Crystal  Symmetry  System  Method  Remark  Result
corundum (Al2O3)  -  Zr_Al–La_Al pair, charge +2, spin 1/2, about C1 symmetry, nucleus: O with 3 Al at 1.87 to 1.94 Å, 1 O at 2.09 Å and 1 La at 2.21 Å, 2.09 Å from the atom with the most spin  r²SCAN on HSE06 geometries  in a test radical the isotropic part was over 25% off the all-electron value  isotropic hyperfine parameter a for ¹⁷O -83.5 MHz; ¹⁷O dipolar hyperfine coupling T (A∥ = a_iso + 2T) -59.5 MHz
monoclinic HfO2  P2_1/c, monoclinic  H_i–W_Hf pair, charge 0, C1 symmetry, local vibrational mode: the 3rd highest of 3, a bend or wag of H across its bond to W  DFT-r2SCAN  -  kinetic energy distribution (KED) fraction for the H atom in the defect 0.94
the reaction HI* → H* + I* on Rh(111) precovered with 3.0 PF3 per nm²  -  1.01 nm² cell  rev-vdW-DF2  not checked against measurements  ΔE_rxn (species adsorbed separately) -1.86 eV
alpha-quartz SiO2  P3_221, trigonal  Cu_i–Al_Si pair, charge-state-specific ground-state geometry  DFT-HSE06  the supercell may bias an open shell's anisotropy; not checked against measurements  thermodynamic transition level ε(+1/0) relative to the valence band maximum at a hydrostatic volumetric strain of -1.5% 2.663 eV; thermodynamic transition level ε(+1/0) relative to the valence band maximum at a hydrostatic volumetric strain of +1.5% 2.610 eV; ε(+1/0) − E_VBM at -2% biaxial (001) strain 2.674 eV; ε(+1/0) − E_VBM at +2% biaxial (001) strain 2.583 eV; defect level E(+1/0) − Ev in the most stable orientation, uniaxially stressed along [100] to -1% strain 2.654 eV; defect level E(+1/0) − Ev in the most stable orientation, uniaxially stressed along [100] to +1% strain 2.640 eV
otherwise H-covered InN(0001)-(2×2) N-adatom surface  -  reaction C2H5* + H* → C2H6(g) (recombinative desorption) at an adatom and the nearest rest atom (N-C2H5 and In-H), A = 1.30 nm² per surface cell  RPBE//r²SCAN+rVV10  not checked against measurements; a structure isn't fully relaxed  reaction energy ΔEr to the isolated products 1.00 eV; E_des of the gaseous product -0.11 eV
TS1 for aqueous H3PO4-assisted Si–O hydrolysis of the SiGe model cluster SiH2(GeH3)-OH  -  3 further explicit waters, etchant at 1 mol/L, associative path; at this point: Si-O forms and H transfer  ωB97M-V/SMD//B3LYP-D4  -  bond order (Wiberg) of the Si–O linkage to the departing fragment 0.59; central Si atomic charge (IAO) 0.85 e; partial charge on the leaving oxygen from intrinsic atomic orbital analysis -0.78 e; Wiberg bond order (WBO) of the forming silicon–oxygen bond 0.12
zinc-blende GaSb  -  K_Ga  r²SCAN+rVV10 with HSE06 band edges  an unsure finite-size correction; spin-orbit coupling matters here, and is left out; a charge may not be stable; not converged with the cell's size  (0/-1) charge transition level above the VBM 0.39 eV; (0/-1) charge transition level below the CBM 0.49 eV
an O vacancy in amorphous In-Y oxide (In:Y = 5:1)  -  mean over sites  HISS + transition-state theory with r²SCAN prefactors  a learned potential made the glass; not checked against measurements; only 6 of 12 sites gave a value; in r2SCAN it would probably ionise first at most sites; a larger cell would probably lower r2SCAN's barrier at most sites  log10 of the vacancy hop rate (s⁻¹), lowest-barrier hop, charge state 0, 100 °C -6.0; log10 of the vacancy hop rate (s⁻¹), lowest-barrier hop, charge state 0, 250 °C -0.5; log10 of the vacancy hop rate (s⁻¹), lowest-barrier hop, charge state 0, 400 °C 2.6
bilayer of WSiGeN4 (N-Ge-N-W-N-Si-N from the bottom) on WSiGeN4 (N-Si-N-W-N-Ge-N from the bottom) sliding from AbBcBbA BcCaCcB to AbBcBbA CaAbAaC stacking  -  atomic planes listed from the bottom, A/B/C for anions and a/b/c for cations  DFT (LDA)  not checked against measurements  unit-cell parameter frozen at the single-layer value 2.932 Å; electrostatic potential step change (top − bottom, in vacuum) -185.1 mV; magnitude of ΔP_2D/2 on switching (out-of-plane dipole per unit area) 0.820 pC/m; E_barrier for interlayer sliding 11.82 meV per unit cell; activation energy per unit area for layer sliding 1.587 meV/Å^2; maximum shear stress along the interlayer sliding path 476 MPa
wurtzite GaN  P6_3mc, hexagonal  S_N–Cd_Ga pair, charge +1, spin 1/2, about C1 symmetry, nucleus: Ga with 4 N at 1.93 to 1.95 Å, 1.95 Å from the atom with the most spin, the higher in isotropic coupling's size of 2 such  DFT-HSE06  the isotropic part lacks core polarization  gallium-69 contact hyperfine constant -95.1 MHz; b(⁶⁹Ga) (axial hf term, A∥ = a + 2b) 2.02 MHz
wurtzite AlN  -  Zn_Al–C_N pair, charge -1, spin 1/2, about C3v symmetry, nucleus: N with 4 Al at 1.88 to 1.92 Å, 2.97 Å from the atom with the most spin, mean of 3 alike  DFT-HSE06  -  ¹⁴N A-tensor eigenvalue of smallest magnitude 4.09 MHz; ¹⁴N A-tensor eigenvalue of intermediate magnitude 4.15 MHz; largest-magnitude principal value of the ¹⁴N hyperfine tensor 9.77 MHz; core spin-polarisation contribution to the ¹⁴N Fermi contact term -1.70 MHz
atomic N adsorbed on bare diamond(100), with symmetric dimers (2×1)  -  adsorbate loading of 0.99 per nm²  RPBE-D3//r²SCAN+rVV10  the same calculation in r2SCAN+rVV10 missed its lab check  ΔE_ads (negative means binding) -3.96 eV; Ead referenced to 0.5 N2 1.10 eV
GaMe3 adsorbed on bare Ru(10-10)  -  coverage 1.09 per nm², intact  rev-vdW-DF2  the same calculation in r2SCAN+rVV10 missed its lab check; at best metastable, as a reacted form is lower in r2SCAN+rVV10  ΔE_ads (negative means binding) -0.80 eV
cubic Al2Pt  Fm-3m, cubic  -  DFT-r2SCAN  not checked against measurements  bulk Sharvin conductance per unit area in the [001] direction at 300 K 0.921 ×10¹⁵ S/m²
amorphous gallium tin zinc oxide (Ga:Sn:Zn = 1:2:4 in atomic ratio) with interstitial hydrogen  -  -  HSE06 (relaxed in HSE06)  a learned potential made the glass; not checked against measurements  σ of the lowest one-hop proton barrier to another O over sites, charge +1 0.29 eV; standard deviation among sites of the lowest barrier to a single H jump between cations, q = -1 0.39 eV
non-polar orthorhombic (Pbcn) ZrO2 with Ba on 6.25% of the cation sites and Nb on 12.5% of the cation sites  -  stress-free, one quasi-random Zr26Nb4Ba2O64 cell  r²SCAN+rVV10  not checked against measurements  shortest lattice parameter of the pseudocubic cell 5.023 Å; intermediate axis length of the pseudocubic unit cell 5.212 Å; longest pseudocubic lattice constant 5.612 Å
a-InGaZnO (In:Ga:Zn = 2:1:2)  -  O atom (bonded to 1 In and 3 Zn; 2.84 Å from the defect) at an O vacancy (charge 0; the missing O was bonded to 1 In and 3 Zn; nearest metals Zn at 1.5 Å, In at 1.9 Å, Zn at 2.3 Å, Zn at 2.5 Å and Zn at 3.7 Å)  LAK on r²SCAN geometries  such values missed their lab check; a learned potential made the glass  C_Q (e²qQ/h) of ¹⁷O 4.46 MHz